PBEsol gives Hf2TiC3 in P-3m1 a volume per atom of 11.5 Å³ per atom.